We ran r2SCAN on an O atom (bonded to 1 In, 2 Ga and 1 Zn at 1.87 to 2.42 Å) in low-density a-InGaZnO4 (ρ = 5.24 g/cm³) (defect-free quenched configuration #2) (remark: such values missed their lab check; a learned potential made the glass) and found that its quadrupole coupling C_Q of ¹⁷O is 3.03 MHz and its field-gradient asymmetry η is 0.83.